Compound	Space group	System	Method	Result
tetragonal NiFe<sub>4</sub>	I4/m	(110) surface, 4.4 Å film	DFT-r2SCAN	mean density of states in a window of roughly ±0.2 eV centred on E<sub>F</sub> 1.027 states/eV per atom; spin polarisation near the Fermi level -64.04 %; largest atomic spin magnetic moment 3.109 μB
orthorhombic Ti<sub>3</sub>SiO<sub>8</sub>	Immm	-	vdW-DF2	average electron effective mass 1.32 m_0